Computed values

## orthorhombic Si2N2O [Cmc2_1], C–C defect pair (CN–CN), charge -1, spin 1/2, about C1 symmetry, nucleus: C with 3 Si at 1.78 to 1.80 Å, part of the defect and with the most spin
r2SCAN on HSE06 geometries results
net spin on the atom (in its Voronoi cell): 0.629 electrons

## tetragonal HfSiO4 [I4_1/amd], Ti–La defect pair (TiHf–LaHf), charge +1, spin 1, about C1 symmetry, nucleus: Ti with 7 O at 1.91 to 2.10 Å, part of the defect, 3.03 Å from the atom with the most spin
PBEsol on HSE06 geometries results
net spin on the atom (in its Voronoi cell): -0.003 electrons

## monoclinic ZrO2 [P21/c], Si on Zr's site next to Ti on Zr's site, charge +1, spin 1/2, about C1 symmetry, nucleus: Ti with 6 O at 1.81 to 2.29 Å, part of the defect, 4.85 Å from the atom with the most spin
r2SCAN on HSE06 geometries results
remark: a lower, rearranged state exists
net spin on the atom (in its Voronoi cell): 0.000 electrons

## alpha-quartz SiO2, Hg replacing Si (HgSi), charge -1, spin 1/2, about C2 symmetry, nucleus: Si with 4 O at 1.58 to 1.64 Å, 3.38 Å from the atom with the most spin, mean of 2 alike
PBEsol on HSE06 geometries results
net spin on the atom (in its Voronoi cell): 0.004 electrons